Simulation summary

Compound & Symmetry & Case & Functional & Remark & E_form [eV] \\
\hline
Cd3Hg4ZnS8 & Pm & neutral S vacancy (site 4 of 8), 32-atom cell, from the pure elements & DFT-r2SCAN & - & 1.60 \\
monoclinic TiSn2PtSe8 & #10 & Se_Sn (q = 0) center (site 2 of 2), vs. pure elements, 24 atoms/cell & rVV10 & - & 1.31 \\
monoclinic PtPdTeSe3 & #7 & v_Se (q = 0) center (site 1 of 3), vs. pure elements, 24 atoms/cell & DFT-r2SCAN & doubtful: it includes the strain energy of another functional's geometry & 2.10 \\
monoclinic Ba2Zr3O8 & #12 & v_O (q = 0) center (site 1 of 3), vs. pure elements, 26 atoms/cell & MS-B86bl & doubtful: it includes the strain energy of another functional's geometry & 6.24 \\